According to PBEsol, HgCdSTe (No. 160) has a formation energy of -0.26 eV/atom.

According to r2SCAN, LiNbO3-type manganese metastannate (remark: doubtful: it includes the strain energy of another functional's geometry) has a formation energy of -1.94 eV/atom.